When Sc2RuAu in Fm-3m is calculated with r²SCAN, the density of states N(E) averaged over approximately E_F ± 0.2 eV is 0.541 states/eV per atom, the mean carrier speed at the Fermi energy is 6.075 10⁵ m/s, the G_Hill is 34.18 GPa, the aggregate Young's modulus Y (VRH) is 94.68 GPa, the elastic stiffness coefficient c11 is 159.5 GPa and the elastic stiffness coefficient c12 is 125.9 GPa.
As measured, unstrained Al2Te3 (wurtzite, P63mc) has an optical gap of 2.2 eV (300 K). When orthorhombic aluminum telluride in Imm2 (in the Ga2Te3 lattice) is calculated with GGA-PBEsol, the computed minimum direct band gap is 0.789 eV.